Simulation summary

Calculations on an O atom (of a hydroxyl; neighbours Zn at 2.03 Å (which has 4 O), Zn at 2.07 Å (5 O), In at 2.35 Å (6 O); H at 0.970 Å; 0.97 Å from the defect) at interstitial H (charge +1; as a hydroxyl; nearest metals In at 2.5 Å, Zn at 2.5 Å, Zn at 2.5 Å, Ga at 2.8 Å and Zn at 3.1 Å) in amorphous InGaZnO4 (a-InGaZnO4) (broadening width 1 eV, energies corrected to reproduce the experimental peak in ZnO) with r²SCAN with half a core hole (remark: such values missed their lab check; a learned potential made the glass) yield a X-ray absorption onset E_onset at the O K edge (0.25 Mb criterion) of 533.91 eV, a centroid energy of the O K-edge absorption spectrum between 528 and 548 eV of 539.70 eV, an O K-edge XAS peak position (1st of 2 peaks) of 536.7 eV and an O K-edge absorption peak energy (2nd of 2 peaks) of 539.9 eV. With LAK with a full core hole on r²SCAN geometries, we obtain for an O atom (neighbours Ga at 1.85 Å (which has 4 O), Ga at 1.89 Å (5 O), Ga at 1.92 Å (5 O)) in amorphous Ga2O3 (a-Ga2O3) (quenched structure 6, no defects, broadening of 1 eV, energy axis shifted so the ZnO peak matches experiment) (remark: such values missed their lab check; a learned potential made the glass) a X-ray absorption onset E_onset at the O K edge (0.25 Mb criterion) of 532.57 eV, a centroid energy of the O K-edge absorption spectrum between 528 and 548 eV of 539.17 eV, an O K-edge XAS peak position (1st of 4 peaks) of 534.0 eV, an O K-edge absorption peak energy (2nd of 4 peaks) of 537.1 eV, an O K-edge photoabsorption peak location (no. 3 of 4) of 540.3 eV and an oxygen K-edge absorption peak energy (4th of 4 peaks) of 545.9 eV. Calculations on an O atom (neighbours Ga at 1.86 Å (which has 4 O), In at 2.10 Å (5 O), In at 2.14 Å (6 O)) in amorphous In-Ga oxide (In:Ga = 2:1) (defect-free, quenched sample 8, 1 eV broadening, energy scale calibrated to ZnO's measured peak) with LAK with a full core hole on r²SCAN geometries (remark: such values missed their lab check; a learned potential made the glass) yield a X-ray absorption onset E_onset at the O K edge (0.25 Mb criterion) of 531.93 eV, a centroid energy of the O K-edge absorption spectrum between 528 and 548 eV of 538.31 eV, an O K-edge XAS peak position (1st of 2 peaks) of 534.1 eV and an O K-edge absorption peak energy (2nd of 2 peaks) of 538.4 eV. With r²SCAN with a full core hole, we obtain for an O atom (neighbours Ga at 1.87 Å (which has 4 O), Ga at 1.89 Å (4 O), Ga at 1.91 Å (3 O); 2.98 Å from the defect) at an O vacancy (charge 0; the missing O was bonded to 1 Ga and 2 Zn; nearest metals Ga at 1.4 Å, Zn at 1.5 Å, Zn at 1.8 Å, Ga at 3.3 Å and Ga at 3.4 Å) in Ga-Zn-O in the amorphous phase (Ga:Zn at. ratio 1:1) (broadening width 1 eV, energies corrected to reproduce the experimental peak in ZnO) (remark: such values missed their lab check; a learned potential made the glass) a X-ray absorption onset E_onset at the O K edge (0.25 Mb criterion) of 532.70 eV, a centroid energy of the O K-edge absorption spectrum between 528 and 548 eV of 538.72 eV and a photon energy hν of the single maximum in the O K-edge photoabsorption cross-section of 537.5 eV. With r²SCAN with a full core hole, we obtain for an O atom (neighbours Zn at 1.97 Å (which has 4 O), Zn at 1.97 Å (4 O), Zn at 1.98 Å (4 O), Zn at 2.25 Å (4 O); 2.31 Å from the defect) at an O vacancy (charge 0; the missing O was bonded to 4 Zn; nearest metals Zn at 1.7 Å, Zn at 1.8 Å, Zn at 2.0 Å, Zn at 3.1 Å and Zn at 3.3 Å) in Ga-Zn-O in the amorphous phase (Ga:Zn at. ratio 1:2) (broadening width 1 eV, energies corrected to reproduce the experimental peak in ZnO) (remark: such values missed their lab check; a learned potential made the glass) a X-ray absorption onset E_onset at the O K edge (0.25 Mb criterion) of 531.39 eV, a centroid energy of the O K-edge absorption spectrum between 528 and 548 eV of 538.28 eV, an O K-edge XAS peak position (1st of 2 peaks) of 535.5 eV and an O K-edge absorption peak energy (2nd of 2 peaks) of 542.3 eV. Calculations on the mean spectrum of 8 random O atoms in amorphous In-Ga-Zn oxide (In:Ga:Zn = 3:1:1) (defect-free, quenched sample 5, 1 eV broadening, energy scale calibrated to ZnO's measured peak) with LAK with a full core hole on r²SCAN geometries (remark: such values missed their lab check; a learned potential made the glass) yield a X-ray absorption onset E_onset at the O K edge (0.25 Mb criterion) of 531.65 eV, a centroid energy of the O K-edge absorption spectrum between 528 and 548 eV of 538.31 eV, an O K-edge XAS peak position (1st of 2 peaks) of 534.2 eV and an O K-edge absorption peak energy (2nd of 2 peaks) of 537.7 eV. Calculations on an O atom (neighbours Ga at 1.81 Å (which has 4 O), Zn at 2.05 Å (5 O), In at 2.38 Å (6 O)) in amorphous In-Ga-Zn oxide (In:Ga:Zn = 3:2:1) (defect-free, quenched sample 2, 1 eV broadening, energy scale calibrated to ZnO's measured peak) with r²SCAN with a full core hole (remark: such values missed their lab check; a learned potential made the glass) yield a X-ray absorption onset E_onset at the O K edge (0.25 Mb criterion) of 531.62 eV, a centroid energy of the O K-edge absorption spectrum between 528 and 548 eV of 538.24 eV, an O K-edge XAS peak position (1st of 2 peaks) of 534.9 eV and an O K-edge absorption peak energy (2nd of 2 peaks) of 545.9 eV. Calculations on an O atom (of a hydroxyl; neighbours Zn at 1.94 Å (which has 4 O), In at 2.06 Å (5 O); H at 0.987 Å; 0.99 Å from the defect) at interstitial H (charge +1; as a hydroxyl; nearest metals Zn at 2.5 Å, In at 2.7 Å, Zn at 2.7 Å, In at 2.8 Å and In at 3.5 Å) in amorphous indium gallium zinc oxide with an atomic ratio of In:Ga:Zn = 2:1:2 (broadening width 1 eV, energies corrected to reproduce the experimental peak in ZnO) with LAK with a full core hole on r²SCAN geometries (remark: such values missed their lab check; a learned potential made the glass; includes a lasting rearrangement of the glass) yield a X-ray absorption onset E_onset at the O K edge (0.25 Mb criterion) of 533.32 eV, a centroid energy of the O K-edge absorption spectrum between 528 and 548 eV of 539.36 eV and a photon energy hν of the single maximum in the O K-edge photoabsorption cross-section of 539.0 eV. With r²SCAN with half a core hole, we obtain for an O atom (neighbours Ga at 1.84 Å (which has 4 O), Ga at 1.90 Å (5 O), Ga at 2.00 Å (5 O)) in amorphous In-Ga oxide (In:Ga = 1:5) (defect-free, quenched sample 2, 1 eV broadening, energy scale calibrated to ZnO's measured peak) (remark: such values missed their lab check; a learned potential made the glass) a X-ray absorption onset E_onset at the O K edge (0.25 Mb criterion) of 533.06 eV, a centroid energy of the O K-edge absorption spectrum between 528 and 548 eV of 539.28 eV, an O K-edge XAS peak position (1st of 3 peaks) of 535.1 eV, an O K-edge absorption peak energy (2nd of 3 peaks) of 538.0 eV and an O K-edge photoabsorption peak location (no. 3 of 3) of 541.0 eV. With r²SCAN with half a core hole, we obtain for an O atom (of a hydroxyl; neighbours Ga at 2.04 Å (which has 5 O), Zn at 2.17 Å (6 O), In at 2.36 Å (5 O); H at 0.972 Å; 0.97 Å from the defect) at interstitial H (charge +1; as a hydroxyl; nearest metals Ga at 2.5 Å, In at 2.5 Å, Ga at 2.8 Å, Zn at 2.9 Å and In at 2.9 Å) in amorphous indium gallium zinc oxide with an atomic ratio of In:Ga:Zn = 2:1:3 (broadening width 1 eV, energies corrected to reproduce the experimental peak in ZnO) (remark: such values missed their lab check; a learned potential made the glass) a X-ray absorption onset E_onset at the O K edge (0.25 Mb criterion) of 533.58 eV, a centroid energy of the O K-edge absorption spectrum between 528 and 548 eV of 539.95 eV, an O K-edge XAS peak position (1st of 3 peaks) of 534.7 eV, an O K-edge absorption peak energy (2nd of 3 peaks) of 537.2 eV and an O K-edge photoabsorption peak location (no. 3 of 3) of 541.9 eV. Calculations on an O atom (neighbours Ga at 1.85 Å (which has 4 O), Ga at 1.88 Å (4 O), Ga at 1.93 Å (4 O); 2.43 Å from the defect) at an O vacancy (charge +2; the missing O was bonded to 3 Ga; nearest metals Ga at 2.0 Å, Ga at 2.1 Å, Ga at 2.7 Å, Ga at 2.7 Å and Zn at 3.2 Å) in Ga-Zn-O in the amorphous phase (Ga:Zn at. ratio 5:1) (broadening width 1 eV, energies corrected to reproduce the experimental peak in ZnO) with r²SCAN with a full core hole (remark: such values missed their lab check; a learned potential made the glass) yield a X-ray absorption onset E_onset at the O K edge (0.25 Mb criterion) of 532.91 eV, a centroid energy of the O K-edge absorption spectrum between 528 and 548 eV of 538.71 eV, an O K-edge XAS peak position (1st of 2 peaks) of 534.4 eV and an O K-edge absorption peak energy (2nd of 2 peaks) of 537.4 eV. Calculations on an O atom (neighbours Zn at 1.85 Å (which has 3 O), Zn at 1.89 Å (4 O), Zn at 1.89 Å (4 O); 3.74 Å from the defect) at an O vacancy (charge 0; the missing O was bonded to 1 In and 3 Zn; nearest metals Zn at 1.8 Å, Zn at 1.9 Å, In at 2.2 Å, Zn at 2.8 Å and Zn at 3.4 Å) in In-Zn-O in the amorphous phase (In:Zn at. ratio 1:3) (broadening width 1 eV, energies corrected to reproduce the experimental peak in ZnO) with r²SCAN with half a core hole (remark: such values missed their lab check; a learned potential made the glass) yield a X-ray absorption onset E_onset at the O K edge (0.25 Mb criterion) of 531.49 eV, a centroid energy of the O K-edge absorption spectrum between 528 and 548 eV of 538.88 eV, an O K-edge XAS peak position (1st of 4 peaks) of 534.7 eV, an O K-edge absorption peak energy (2nd of 4 peaks) of 536.8 eV, an O K-edge photoabsorption peak location (no. 3 of 4) of 539.5 eV and an oxygen K-edge absorption peak energy (4th of 4 peaks) of 543.7 eV.